First-principles data

We ran DFT-HSE06 on Zr4V3CrGe4 in C2/m (at 5 GPa) and found that its calculated bandgap energy is 0.0 eV.
When GaAlNAs in P3m1 (at 3 GPa) is calculated with DFT-r2SCAN, the calculated bandgap energy is 0.0 eV.
We ran DFT-PBEsol on PbCdSTe in R3m and found that its calculated bandgap energy is 0.5 eV.
When BNbO4 in F-43m (+2% (001) biaxial strain) is calculated with HSEsol, the calculated bandgap energy is 5.8 eV.
We ran DFT-r2SCAN on ordered Rb0.25K0.75NaS in I4mm ([100]–[001] shear strain: +5.4%) and found that its calculated bandgap energy is 3.1 eV.
When InAl4N2As3 in R3m (with the lattice vectors of InGa4N2As3) is calculated with HISS, the calculated bandgap energy is 0.0 eV.
When lead(IV) sulfide in I4/mcm ([100] axis strained uniaxially by +2.4%) is calculated with DFT-HSE06, the calculated bandgap energy is 0.5 eV.
We ran DFT-HSE06 on Ta3W in Cmcm and found that its calculated bandgap energy is 0.0 eV.
We ran HISS on Ti5MoN6 in P-3m1 and found that its calculated bandgap energy is 0.0 eV.
When ordered Mo0.75W0.25S3 in P4 is calculated with HSE06+D3, the calculated bandgap energy is 1.8 eV.
When LaPtSbO6 in P312 is calculated with DFT-HSE06, the calculated bandgap energy is 4.2 eV.
We ran vdW-DF3-opt1 on TiWN2 in P-6m2 and found that its calculated bandgap energy is 0.0 eV.
We ran TPSS on AlB4N5 in Imm2 (at 6 GPa) and found that its calculated bandgap energy is 3.3 eV.
When Ca2SrHf2O7 in I4/mmm is calculated with DFT-HSE06, the calculated bandgap energy is 5.1 eV.
We ran BLYP on RbCdSbBr3Cl3 in P1 ([100] axis strained uniaxially by +0.8%) and found that its calculated bandgap energy is 3.1 eV.
When CuAgGe2N2O2 in Pm is calculated with DFT-PBEsol, the calculated bandgap energy is 0.8 eV.